Relaxed structures from a DFT study of the reaction Si2H6* → 2 SiH3* on Si-terminated tetragonal MoSi2(112) precovered with 4.8 Cl per nm²

They can include metastable forms and reference structures, such as a clean host or a free molecule. Learned potentials proposed many of the starting structures, and made any amorphous part.

A slab (Cl6Mo24Si60), relaxed in rev-vdW-DF2 with the first 48 atoms held:
90
Lattice="12.8556 0 0 -3.222 9.6417 0 0 0 25" pbc="T T F"
Si 3.178 3.18 6
Si 9.606 3.18 6
Si -0.039 6.394 6
Si 6.389 6.394 6
Si 3.172 9.608 6
Si 9.6 9.608 6
Si 5.609 2.397 6.673
Si 12.036 2.397 6.673
Si 2.392 5.611 6.673
Si 8.82 5.611 6.673
Si -0.825 8.825 6.673
Si 5.603 8.825 6.673
Mo 1.581 1.583 7.321
Mo 8.009 1.583 7.321
Mo 4.793 4.797 7.321
Mo 11.22 4.797 7.321
Mo 1.576 8.011 7.321
Mo 8.004 8.011 7.321
Si 3.982 0.769 7.968
Si 10.41 0.769 7.968
Si 0.765 3.983 7.968
Si 7.193 3.983 7.968
Si 3.977 7.197 7.968
Si 10.404 7.197 7.968
Si 3.196 3.199 8.641
Si 9.624 3.199 8.641
Si -0.02 6.413 8.641
Si 6.407 6.413 8.641
Si 3.191 9.627 8.641
Si 9.619 9.627 8.641
Mo 5.597 2.385 9.289
Mo 12.024 2.385 9.289
Mo 2.38 5.599 9.289
Mo 8.808 5.599 9.289
Mo -0.836 8.813 9.289
Mo 5.591 8.813 9.289
Si 1.57 1.571 9.937
Si 7.997 1.571 9.937
Si 4.781 4.785 9.937
Si 11.209 4.785 9.937
Si 1.564 7.999 9.937
Si 7.992 7.999 9.937
Si 4 0.787 10.609
Si 10.428 0.787 10.609
Si 0.784 4.001 10.609
Si 7.212 4.001 10.609
Si 3.995 7.215 10.609
Si 10.423 7.215 10.609
Mo 3.198 3.2 11.244
Mo 9.618 3.189 11.238
Mo -0.026 6.41 11.248
Mo 6.407 6.41 11.249
Mo 9.619 9.619 11.245
Mo 3.194 9.626 11.256
Si 8.784 5.636 11.84
Si 5.619 2.396 11.866
Si 12.01 2.406 11.876
Si 2.404 5.618 11.857
Si -0.818 8.827 11.856
Si 5.615 8.834 11.873
Si 1.578 1.569 12.749
Si 8.035 1.608 12.71
Si -1.577 4.762 12.669
Si 4.783 4.785 12.768
Si 1.575 7.998 12.799
Si 7.994 8 12.788
Mo 4.005 0.792 13.124
Mo 10.45 0.806 13.143
Mo 0.809 4.007 13.129
Mo 7.209 4.005 13.15
Mo -2.396 7.228 13.148
Mo 4.006 7.221 13.123
Si 3.167 3.158 13.832
Si -0.028 6.357 13.84
Si 3.186 9.604 13.841
Si 9.614 9.565 13.829
Si 6.381 6.343 13.86
Si 9.251 5.272 14.172
Si 9.426 2.861 14.348
Si -0.602 2.315 14.467
Si 5.599 2.448 14.476
Si 2.478 5.638 14.464
Si -0.71 8.835 14.468
Si 5.727 8.778 14.48
Cl 8.973 2.681 16.399
Cl -0.402 2.289 16.543
Cl 2.47 5.636 16.549
Cl 5.443 2.458 16.556
Cl 5.738 8.677 16.565
Cl -0.715 8.817 16.553
